Simulation summary

At the r2SCAN+rVV10 level, orthorhombic Hf0.5Zr0.5O2 (Pbcn, nonpolar) doped with 3.12 cation% La and 1.56 anion% H (σ = 0, single SQS configuration, Zr16Hf15LaO63H) shows a CN_eff(La) of 6.5, an average bond length of La of 2.368 Å, a CN_eff(Hf) of 5.8, an average bond length of Hf of 2.080 Å, a CN_eff(Zr) of 5.7 and an average bond length of Zr of 2.095 Å.

According to r2SCAN+rVV10, antipolar o-Hf0.5Zr0.5O2 (Pbca) with 3.12% of cation sites occupied by La and 3.12% by P (σ = 0, single SQS configuration, Hf15Zr15LaPO64) has a CN_eff(La) of 6.8, an average bond length of La of 2.367 Å, a CN_eff(Hf) of 6.7, an average bond length of Hf of 2.132 Å, a CN_eff(Zr) of 6.6 and an average bond length of Zr of 2.143 Å.

At the r2SCAN+rVV10 level, perovskite BaTiO3 with 4 Ba replaced by La and 4 Ti by Al in a supercell of 8 formula units (one quasi-random supercell, relaxed to zero stress, SG Cc) (remark: not checked against measurements) shows a CN_eff(La) of 11.7, a maximum displacement of lanthanum atoms from their ideal sites of 0.11 Å, an average Ti bond length of 1.952 Å, a minimum Ti bond distance d_min of 1.934 Å, a CN_eff(Ti) of 6 and a maximum displacement of titanium atoms from their ideal sites of 0.02 Å.